Computed values

AcBeBrF4 (space group C2/m); r²SCAN; mean Bader charge (Be) 1.79 e; mean Bader charge (Ac) 2.45 e; mean Bader charge (Br) -0.73 e; mean Bader charge (F) -0.88 e